Computed values

Mn₂Fe₂NiIrGa₂ [#115] was studied in DFT (r2SCAN), where its volume equals 12.6 Å³ per atom.